At the r2SCAN level, the (101) face of MgCrS2 (space group C2/c) shows a γ_surf of 0.5 J/m². At the r²SCAN+rVV10 level, the (101) face of Mg4Si2O7(OH)2·H2O (space group Imm2) shows a γ_surf of 0.9 J/m². According to r2SCAN, the (001) face of CoGa3 (space group P4_2/mnm) (non-spin-polarized) has a γ_surf of 1.2 J/m². At the r2SCAN level, the (001) surface of FeInO3 (space group Pna21) (remark: may be polar) shows a γ_surf of 1.2 J/m². According to r2SCAN, the (010) face of Al2W3N6 (space group Cm) has a γ_surf of 3.6 J/m². At the r²SCAN+rVV10 level, the (201) face of MgHg7Te8 (space group P-4m2) shows a γ_surf of 0.3 J/m². At the r2SCAN level, the (221) surface of MnTc3O8 (space group P2) (remark: may be polar) shows a γ_surf of 1.4 J/m². According to r2SCAN, the (11-20) face of AuCrS2 (space group P6_3/mmc) has a γ_surf of 0.8 J/m². At the r²SCAN+rVV10 level, the (20-1) face of Sc2GeSb2S8 (space group C2/m) shows a γ_surf of 0.2 J/m². At the r2SCAN level, the (101) face of FeThN2 (space group P4/mmm) shows a γ_surf of 1.5 J/m². According to r2SCAN, the (10-12) face of TiP-type HfAs (space group P6_3/mmc) has a γ_surf of 1.4 J/m². At the r2SCAN level, the (102) surface of chalcopyrite CuGaSe2 (space group I-42d) shows a γ_surf of 0.5 J/m². According to r2SCAN, the (102) surface of BaClF5 (space group I4/mcm) has a γ_surf of 0.1 J/m². According to r²SCAN+rVV10, the (001) surface of V5Te4 (space group C2/m) has a γ_surf of 0.5 J/m². According to r2SCAN, the (100) face of LuVRu4Sn2 (space group P4/mmm) has a γ_surf of 2.0 J/m². According to r2SCAN, the (101) surface of AlPO4 (space group I41) (remark: may be polar) has a γ_surf of 1.1 J/m².